Simulation summary

We ran r2SCAN on the point defect Se_P (site 2 of 2) in orthorhombic Mg1 P2 (space group Pna2_1) (1-in-16 replacement) and found that its ΔE_sub is 0.7 eV.
We ran r2SCAN on the point defect Sb_V (12-fold site) in tetragonal Se4 V5 (space group I4/m) (1-in-15 replacement) and found that its ΔE_sub is 3.3 eV.